DFT results

formula  space group  system  functional  result
In3Al2As5  R3m  at 4 GPa  SevenNet-l3i5+D3(BJ) (machine-learned potential)  volume 24.8 Å³ per atom
Hf4Pt3NiGe4  R3m  -  PBEsol  E<sub>f</sub> -0.92 eV per atom